First-principles data

In32BP31 (space group P-43m); r2SCANh; magnetic moment per atom: 0.00 Bohr magnetons per atom
In3YN4 (space group Cm), (11-1) surface plane; r2SCAN; surface energy per unit area: 1.34 J/m^2